1. SiO2 on Si(001) (model 3), Si atom (bonded to 1 N at 1.82 Å and 3 Si at 2.37 to 2.42 Å; bonded to the added N; 2.0 Å into the Si from the interface) at a Si dangling bond (backed by three Si, a centre of the Pb family) with N in place of the Si (charge 0; 1.1 Å into the Si from the interface) in a stack: PBEsol ΔSCF on HSE06 geometries (remark: atoms' shifts narrowly missed their lab check; one small model of the interface; the frozen core made Si's shifts 12% too large in test molecules) Si 2p chemical shift relative to the same atom in the absence of the defect 0.87 eV, initial-state term of ΔEB(Si 2p) relative to the same atom in the defect-free model 0.82 eV, final-state contribution to the Si 2p core-level shift relative to the same atom without the defect 0.05 eV